## a free-standing (001) film of 6 cation layers cut from monoclinic (P21/c) ZrO2, 2×1 cell, bare, doped with 1 La for Zr and 1 interstitial H per 54 Å² cell, dopants in the middle layers
r2SCAN+rVV10 results
remark: not checked against measurements
energy of solution of hexagonal La2O3 with uptake of H2O and formation of monoclinic ZrO2: 0.159 eV per La
vacuum-level step change abs(ΔE_vac(doped) − ΔE_vac(undoped)): 0.17 eV